DFT results

Q: What does PBEsol ΔSCF on r²SCAN+rVV10 geometries give for an F atom (bonded to C; one of 2 alike) of intact adsorbed CF3 on Ir(111) with a quarter monolayer of O adsorbed at fcc hollows in a (2×2) pattern (areal coverage of 0.98 per square nanometer) (remark: its lab check passed, but had no case like this; a bond of the surface opens)?
A: The BE(F 1s) relative to the Fermi edge with single-line experimental calibration is 686.69 eV.

Q: What does PBEsol ΔSCF on r²SCAN+rVV10 geometries give for a surface F atom (bonded to Hf, and to Al of the adsorbate; 0.4 Å below the adsorbate-free surface's top heavy atom) beside reacted AlHMe2 (split into CH3Al (on F) and CH4 (with no bond to the surface)) on fluorinated monoclinic HfO2(-111), with 18.3 F per nm² (coverage 0.76 per nm²) (remark: its lab check passed, but had no case like this; the surface is metastable, as it has a lower form; other products may be lower; less sure, as electrons probably drifted into a level that the hole pulls down)?
A: The F 1s BE (vs. E_vac of the adsorbate-free surface, one-point calibration to experiment) is 693.12 eV.

Task: estimate the PBEsol ΔSCF on r²SCAN+rVV10 geometries result for an F atom (in a molecule with no bond to the surface; bonded to Xe; accepting an H bond from O; one of 2 alike) of intact adsorbed XeF2 on amorphous InGaZnO4 with 6.9 OH per nm² (coverage 0.86 per nm²) (remark: its lab check passed, but had no case like this; one small patch, and a learned potential made the glass; the surface is metastable, as it has a lower form; at best metastable, as a reacted form is lower; less sure, as electrons probably drifted into a level that the hole pulls down; a charge-transfer final state, so the main line may lie higher).
Answer: F 1s BE (vs. E_vac of the adsorbate-free surface, one-point calibration to experiment) 689.91 eV

Q: What does HSE06 ΔSCF on r²SCAN+rVV10 geometries give for an F atom (bonded to Si of the surface; one of 3 alike) of reacted NF3 (split into N (on Si) and 3 × F (on Si)) on (2×1)-reconstructed Si(100) surface with each dimer atom capped by one F (areal coverage of 0.85 per square nanometer) (remark: other products may be lower)?
A: The F 1s BE (vs. E_vac of the adsorbate-free surface, one-point calibration to experiment) is 693.07 eV.